Computed values

## β-TeO3, substitutional P on the Te site (P_Te), substitution level 1/8
LDA results
remark: doubtful: it includes the strain energy of another functional's geometry
substitution energy: -0.15 eV

## K3TiTa2O9 (space group P-3m1)
AM05 results
density of states within about 0.4 eV of the Fermi level: 0.379 states/eV per atom

## RbAgC2 (space group P4/mmm)
PBEsol results
formation energy: 0.43 eV/atom

## MgHg2Zn2Se5 (space group I-4m2), (100) surface, 8.3 Å film
PBEsol results
surface energy: 0.31 J/m2

## NaLiH2S2 (space group C2), As substituting for S, 1 in 8
PBEsol+D3(BJ) results
calculated widest gap near the Fermi level: 1.454 eV
calculated gap between filled and empty levels: 0.222 eV

## SnZrCl6 (space group R-3), substitutional Al on the Sn site (Al_Sn), substitution level 1/4
LAK results
calculated widest gap near the Fermi level: 2.791 eV
calculated gap between filled and empty levels: 0.000 eV

## (001) ScPtGe surface (space group Pnma), film 7.4 angstroms in thickness
r²SCAN results
density of states within about 0.2 eV of the Fermi level: 0.470 states/eV per atom

## MoAl4 (space group Cm), substitutional Ag on the Mo site (Ag_Mo) (11-fold site), substitution level 1/6
LDA results
remark: doubtful: it includes the strain energy of another functional's geometry
substitution energy: 1.23 eV